ZrGeSi4N8 [Pm] was studied in DFT-PBEsol, where its volume equals 11.8 Å³/atom.